Calculated properties

Compound; Case; Functional; Remark; Result
the reaction SiH3N(CH3)2* → N(CH3)2* + SiH3* on Ni-terminated δ-Ni2Si(100) (axes b < a < c) precovered with 2.9 CH2CHCH2 per nm²; 1.05 nm² cell; RPBE//rev-vdW-DF2; "the barrier may be too high, as the path starts above the reactants' lowest state; the layer rearranges into a higher form than its reference, and a lower one may exist"; "energy of the activated complex relative to the reactant in the gas phase 1.65 eV; transition-state energy relative to that on the clean surface, both referenced to the gas phase 1.74 eV"
a-Ga-Zn-O (cation ratio Ga:Zn = 2:1); Ga atom (bonded to 4 O at 1.80 to 1.90 Å) (the higher in coupling of 2 such), melt-quench model no. 6, without defects; HSE06 on r2SCAN geometries; "such values missed their lab check; a learned potential made the glass"; ⁷¹Ga C_Q 24.7 MHz